Simulation summary

rhombohedral ZnIr₂Mn in R3̄m
functional: r2SCAN
ΔHf: -0.4 eV/atom

Cd6SSe2Te3 in Pmm2
functional: N12
hole effective mass (harmonic mean over directions): 0.159 m₀
Voigt–Reuss–Hill shear modulus: 15.71 GPa
VRH-averaged elastic modulus E: 42.15 GPa
Poisson's ratio (Voigt–Reuss–Hill average): 0.341
polycrystalline P-wave velocity: 3.411 km s⁻¹

monoclinic Al₃InN₃P in Cm
functional: HSE06
ΔHf: -0.7 eV/atom

monoclinic In₂AsSb in Cm
functional: MACE-MPA-0 (machine-learned potential)
V/N: 33 Å^3/atom